Li2MnTeO6 (#5), neutral oxygen-site vacancy (site 3 of 3), supercell of 30 atoms
functional: r2SCAN
net spin moment of the cell: 9 μB
largest spin moment on one atom: 2.614 μB

V7Co6 intermetallic, (10-11) film, roughly 8 Å in thickness, outermost Co sites occupied by Ni
functional: BEEF-vdW
remark: doubtful: the cells may differ in a second way, such as a distortion that only some of them made, so their differences needn't come from the stated change
density of states within about 0.2 eV of the Fermi level: 1.325 states/eV per atom
spin polarisation near the Fermi level: -8.80 %
largest spin moment on one atom: 1.332 μB

Ca2Ni2Zn intermetallic (#71)
functional: PBEsol
volume: 18.4 Å³ per atom

sodium lanthanum thallium telluride (NaLa2TlTe4) (#10), cadmium substituting for thallium, 1 of 4 replaced
functional: mBEEF
computed widest gap near the Fermi level: 0.724 eV
computed gap between filled and empty levels: 0.130 eV

lanthanum bismuth telluride (LaBiTe) (#62), strontium substituting for lanthanum, 1 of 8 replaced
functional: r2SCAN
lattice constant a: 8.151 Å
lattice constant b: 4.457 Å
lattice constant c: 11.05 Å
mean distance from the doped site to its 9 nearest neighbours: 3.484 Å
change in volume per atom: 0.341 %

scandium indium gallium nitride (Sc3In3Ga2N8) (#8), neutral indium-site vacancy (site 2 of 3), supercell of 48 atoms
functional: r2SCAN+rVV10
remark: doubtful: the moment doesn't fit the electron count, so bands are partly filled on this k-mesh
net spin moment of the cell: 2.384 μB
largest spin moment on one atom: 0.469 μB

rubidium hafnium chloride (Rb2HfCl6) (#148), (0001) surface, 11.6 Å slab
functional: HSE06
ionization potential: 7.85 eV

TiSi3TaC5 (#156), tungsten substituting for tantalum, 1 of 4 replaced
functional: r2SCAN+SOC
remark: doubtful: it includes the strain energy of another functional's geometry
substitution energy: 0.93 eV

W3ReSSe7 (P1), Mo substituting for W (next to 2 S and 4 Se), 1 in 6
functional: r2SCAN+rVV10
remark: doubtful: the cells may differ in a second way, such as a distortion that only some of them made, so their differences needn't come from the stated change
substitution energy: -0.53 eV

SrAg4 (I4/mmm), (100) surface, 4.3 Å film
functional: HISS+SOC
ionization potential: 3.89 eV

TiV4Cr (C2/m), (010) surface, 10.4 Å film
functional: optB88-vdW
work function: 4.17 eV

MgCdZnO3 (P63mc), neutral Zn vacancy, 48-atom cell
functional: Hartree-Fock
net spin moment of the cell: 2 μB
largest spin moment on one atom: 0.736 μB

W2TiMoSi4 (Pmm2), As substituting for Si (next to 4 Mo, 6 Si and 2 W), 1 in 16
functional: rMS-RPBEl
density of states within about 0.4 eV of the Fermi level: 0.492 states/eV per atom

β-Ti3Au, zirconium substituting for gold, 25% Zr substitution
functional: BLYP
density of states within about 0.4 eV of the Fermi level: 1.358 states/eV per atom

strontium aluminum telluride (SrAl2Te4) (#66), neutral aluminum-site vacancy, 28-atom supercell, elemental reference states
functional: optB88-vdW
remark: doubtful: it includes the strain energy of another functional's geometry
defect formation energy: 2.97 eV

Ir8Cu intermetallic (#139), (100) surface, 16.2 Å slab
functional: r2SCAN+SOC
remark: doubtful: it includes the strain energy of another functional's geometry
surface energy: 3.03 J/m²